At the DFT-r2SCAN level, TiVN [P4/nmm] shows a r2SCAN pairing gap variation over the Fermi surface, with spin-orbit correction if any of 414 %, an intrinsic London penetration depth from r²SCAN, with any correction for spin-orbit coupling of 47 nm, a ξ_clean (r²SCAN, incl. spin-orbit coupling correction, if any) of 4861 nm, a λ⟨ω²⟩ (r2SCAN, with any SOC correction) of 566 meV², a logarithmic moment ω_log of the Eliashberg spectral function at the r2SCAN level, after any spin-orbit correction of 33.6 meV and a depairing current density Jd of the defect-free crystal of 0.93 MA/cm².